First-principles data

SiMe3(OEt) adsorbed on α-cristobalite SiO2(101) with 2.4 OSiMe3 and 2.4 OH per nm², molecular adsorption, coverage 0.61 nm⁻²
functional: r²SCAN+rVV10
remark: distant slab atoms move, so it may depend on the cell's size; one of several forms of this termination
shortest hydrogen bond donated by surface O-H groups, H···O distance: 1.93 Å
largest change in Si-O bond length on adsorption: 0.021 Å
largest change in C-O bond length on adsorption: 0.010 Å

HfNCl3(ads) → HfNCl2(ads) + Cl(ads) on HfN(100) with mixed Hf/N termination
functional: harmonic transition-state theory on r²SCAN+rVV10//rev-vdW-DF2
remark: the same calculation in rev-vdW-DF2 missed its lab check on barriers; the program warned about an electronic state
base-10 logarithm of the forward reaction rate constant in s⁻¹ at 200 °C: 5.4
base-10 logarithm of the forward reaction rate constant in s⁻¹ at 300 °C: 6.7
base-10 logarithm of the forward reaction rate constant in s⁻¹ at 400 °C: 7.6
log10 of the reverse rate constant in s⁻¹ at 300 °C, per site at unit coverages: 9.7

amorphous InGaZnO4 of low density (4.75 g/cm³), Zn atom (neighbours O at 1.80, 1.88 and 2.09 Å; nearest metal Ga at 2.83 Å; 2.53 Å from the defect) at an O vacancy (charge +2; the missing O was bonded to 1 In and 2 Zn; nearest metals In at 2.3 Å, Zn at 2.5 Å, Zn at 2.8 Å, Ga at 3.2 Å and Ga at 3.4 Å)
functional: LAK ΔSCF on r²SCAN geometries
remark: not checked against measurements; a learned potential made the glass; without the cell's charged background, about 0.2 eV higher per unit of positive charge
EB(Zn 2p) − ⟨EB(Zn 2p, defect-free film)⟩: 1.61 eV

gaseous MgEtCl⁺, doublet, cation of: chloro(ethyl)magnesium
functional: ωB97X-D3(BJ)
energy of zero-point vibrations: 1.715 eV

α-Al2O3 (space group R-3c), Na interstitial, charge +1, defect conc. 1E20 cm-3, w/o free-carrier scattering
functional: r²SCAN + T-matrix and Boltzmann transport
remark: this method missed its lab check on dopants that give free carriers; the defect's scattering is probably a little low
mode-averaged phonon-defect scattering rate at ν = 2 THz: 0.27 ns⁻¹
mode-averaged phonon-defect scattering rate at ν = 3 THz: 1.4 ns⁻¹
mode-averaged phonon-defect scattering rate at ν = 4 THz: 4.7 ns⁻¹
mode-averaged phonon-defect scattering rate at ν = 6 THz: 47 ns⁻¹
mode-averaged phonon-defect scattering rate at ν = 8 THz: 140 ns⁻¹
mode-averaged phonon-defect scattering rate at ν = 12 THz: 160 ns⁻¹

interstitial O in a stack of monoclinic HfO2(010) between Mo(110) electrodes with 5.6 more O per nm², interface 2, 1.5 Å from the electrode's surface plane, 9.4×10¹³ /cm²
functional: HSE06 hybrid DFT
remark: one site in one model; only its sign was checked against measurements
electron injection barrier shift (positive = EWF increase): 0.03 eV

NH2/NH-terminated β-Si3N4(0001) (6.0 NH2 nm⁻², 6.0 NH nm⁻²), band of the Si-N stretch of NH2 bonded to Hf and Si (mixed with the motion of the slab's own bonds; 4 modes per cell) at the reacting site after the step N-H* + Hf(OMe)4 → N-Hf(OMe)3* + MeOH, lateral cell size 1.5 nm²
functional: rev-vdW-DF2
remark: the product may have lower forms
average length of the stretching bonds: 1.761 Å

polar orthorhombic ZrO2 (space group 29) with cation-site Mg at 3.12% and compensating O vacancies on 1.56% of the O sublattice, (111) thin film, in-plane biaxial strain -2%, one Zr31MgO63 quasirandom supercell, homogeneous ferroelectric switching along the Pbcm path in which O²⁻ penetrates the cation planes
functional: DFT-LDA
remark: the same calculation in r2SCAN+rVV10 missed its lab check; real films switch at far lower fields
intrinsic coercive field for forward switching, from the steepest slope of the energy path: 13.5 MV/cm
ideal coercive field from the steepest point of the switching energy profile, backward: 13.6 MV/cm

one added water molecule (whole or as two hydroxyls) in amorphous In-Zn oxide (In:Zn = 1:2), at a site beside a void where it rests at charge 0 as two hydroxyls, with O bonded to Zn at 1.99 Å, Zn at 2.14 Å, In at 2.27 Å, and O bonded to Zn at 2.09 Å, In at 2.17 Å, Fermi level at the conduction band minimum, against water vapour
functional: DD-PBE0
remark: a learned potential made the glass; not checked against measurements, and a related check on crystals missed; without dispersion; one site in one model
E_form, charge state 0: -1.40 eV

reactant complex of the gas-phase protolysis Nb((CH3)3CN)(N(CH3)2)3 + HCOOH → Nb((CH3)3CN)(N(CH3)2)2(HCOO) + HN(CH3)2, 2S+1 = 1
functional: r²SCAN-D4//ωB97X-D3(BJ)
remark: not checked against measurements
enthalpy at 298 K with respect to the infinitely separated reactants: -53.3 kJ mol⁻¹

adsorbate-free W(110), O atom (bonded to H and C, and to W of the surface) of intact adsorbed HCOOH, surface coverage 0.88 nm⁻²
functional: r²SCAN+rVV10
bonded O–H distance: 0.97 Å
bonded O–C distance: 1.46 Å
d(O–W_surf): 2.22 Å
vertical distance above the highest heavy atom of the adsorbate-free surface: 2.2 Å

PtAl2 (space group Fm-3m), O interstitial
functional: LAK + defect scattering theory
remark: not checked against measurements
dρ_0/dc (c → 0): 9.59 μΩ cm per at.%

the gas-phase dissociative ionization e⁻ + CF3CH=CHF → CF3CHCH⁺ + F + 2 e⁻, parent molecule: (E)-1,3,3,3-tetrafluoropropene
functional: ωB97M-V//ωB97X-D3(BJ)
thermodynamic threshold (T = 0 K): 14.52 eV

H3PO4-mediated Si–N bond scission in aqueous solution at a Si(NH2)-NH vertex of the Si4(NH)6 cage (silicon nitride cluster model, H on the other vertices), 3 additional explicit water molecules, 1 M etchant, direct pathway without adduct formation
functional: PBE0-D3(BJ)/SMD//B3LYP-D4
remark: this method missed its lab check
reactant-complex free energy at 25 °C, referenced to the free reactants: -20.2 kJ mol⁻¹
free energy of activation (ΔG‡) measured from the separate reactants for replacing the Si-N bond with Si-O at 25 °C: 3.6 kJ mol⁻¹
relative free energy of the product complex (PC) at 25 °C, with the sum of the isolated reactants set to zero: -144.2 kJ mol⁻¹

amorphous Al2SiO5, one H2 molecule
functional: r²SCAN on r²SCAN+rVV10 geometries
remark: not checked against measurements; a learned potential made the glass; in some cells counted from a lower form of the glass
E(host + gas) − E(host) − E(free gas) at the most stable site (median of 5 cells): 0.04 eV

interstitial O in non-crystalline Ga-Zn oxide of metal ratio Ga:Zn = 2:1, charge 0, as a peroxide ion, with O bonded to Ga at 2.06 Å, Ga at 2.22 Å, and O bonded to Ga at 1.95 Å, Ga at 2.08 Å
functional: r2SCAN meta-GGA
remark: a learned potential made the glass
O–O bond length: 1.462 Å
highest local vibrational mode frequency of the defect (harmonic, frozen host): 929 cm^-1
average Bader charge of those O atoms: -0.72 e

Si_ad on Pd-terminated Pd2Si(10-11) (Fe2P prototype), unreconstructed surface, lowest-energy termination
functional: RPBE + transition-state theory with r²SCAN vibrations
remark: the same calculation in r2SCAN missed its lab check on pure metals' adatoms; the vibrations may not be converged with the k-points; the crystal distorts easily, so it may depend on the cell; may be far off, as the crystal is nearly unstable; the path runs obliquely to this direction
log10 of the defect diffusivity perpendicular to [010] in cm²/s at 300 °C: -7.1
lg(δD) for surface mass transport, δD in cm³/s, T = 100 °C, across [010], stoichiometric crystal: -29.4
lg(δD) for surface mass transport, δD in cm³/s, T = 300 °C, across [010], stoichiometric crystal: -22.6
lg(δD) for surface mass transport, δD in cm³/s, T = 400 °C, across [010], stoichiometric crystal: -20.7

Rh (space group Fm-3m), Ni migration by the vacancy mechanism, path: the lowest for long-range travel, on Rh's site, paired with a vacancy of Rh
functional: DFT (PBEsol)
remark: this method missed its lab check
migration energy Em at ΔV/V0 = -1.5% (hydrostatic): 1.767 eV
migration energy Em at ΔV/V0 = +1.5% (hydrostatic): 1.651 eV
minimum hopping barrier among orientations at ε_biaxial = -2% in the (111) plane: 1.780 eV
minimum hopping barrier among orientations at ε_biaxial = +2% in the (111) plane: 1.566 eV
diffusion barrier for the most favourable orientation under uniaxial [100] loading, strain -1%: 1.680 eV
diffusion barrier for the most favourable orientation under uniaxial [100] loading, strain +1%: 1.600 eV

gas-phase dissociative ionization e⁻ + TeCl(NEtMe) → TeCl⁺ + NEtMe + 2 e⁻
functional: r²SCAN-D4//ωB97X-D3(BJ)
remark: not checked against measurements
thermodynamic threshold (T = 0 K): 10.56 eV

T-phase (P42/nmc) ZrO2 (101) film with 5 layers of metal ions and vacuum on both sides, Miller indices referred to a 3.6 × 3.6 × 5.2 Å cell, 1 HCl adsorbed per 45 Å² surface cell on each side
functional: r²SCAN+rVV10
remark: not checked against measurements
surface energy σ (mean of both faces, relative to the crystal and free HCl at 0 K): 0.73 J/m^2
excess energy over the bulk monoclinic (P21/c) polymorph and free HCl molecules at 0 K: 267.2 meV per cation
bulk energy difference ΔE, parent phase minus monoclinic (P21/c) phase: 60.9 meV per cation
ΔE per adsorbed HCl with respect to the clean film (negative when adsorption is favored): -2.083 eV

the gas-phase dissociative electron attachment e⁻ + MoO2ClI → MoO2I + Cl⁻
functional: ωB97M-V//ωB97X-D3(BJ)
remark: not checked against measurements
thermodynamic threshold (T = 0 K): 0.53 eV

dissociative attachment process e + AlBr3(C2H4) → Br⁻ + AlBr2(C2H4) in the gas phase
functional: r²SCAN-D4//ωB97X-D3(BJ)
remark: not checked against measurements
thermodynamic threshold (T = 0 K): 0.21 eV

polar orthorhombic ZrO2 (space group 29) with cation-site Gd at 6.25% and compensating O vacancies on 1.56% of the O sublattice, film orientation (001), biaxial strain 0%, alloy model: one Zr30Gd2O63 SQS, domain state: single, tensor axes: 1 = long axis, 3 = P direction from the fluorite reference
functional: DFT-LDA
remark: not checked against measurements
d33,f along the film normal: -3.51 pm/V

transition state of the gas-phase reaction Ru(C2H5)Cp(CO)2 + Si(NH2)4 → Ru(NH2)Cp(CO)2 + Si(NH2)3(CH2CH3), singlet path; second reactant: a molecular model of an amino group; surface modeled: silicon nitride
functional: ωB97X-D3(BJ)
remark: another of the model's groups binds in the highest saddle, which may lie too low
imaginary frequency ν‡ (absolute value): 193 cm^-1
r(Ru–Si) for the extra bond linking the two reactants: 2.67 Å
MBO of the extra Ru–Si bond between the two reactants: 0.13
r(Ru–N) for the extra bond linking the two reactants: 2.19 Å
MBO of the extra Ru–N bond between the two reactants: 0.46
Hirshfeld partial charge summed over the first reactant's atoms: -0.01 e